Formula; Symmetry; Functional; Remark; Magnetic moment [μB per atom]
O1-CoO2; P-3m1; LDA (VWN); doubtful: the pseudopotential, basis or grid may have caused an error; 0.26